r2SCAN predicts that MnFePt2 (space group I4/mmm) has a ΔHf of -0.51 eV per atom.
PBEsol gives Lu3ScO6 (space group R-3) a ΔHf of -3.62 eV per atom.
r2SCAN gives NbV2O7 (space group R-3m) a ΔHf of -2.66 eV per atom.
PBE gives Th2ReTe (space group P6_3/mmc) a ΔHf of -0.43 eV per atom.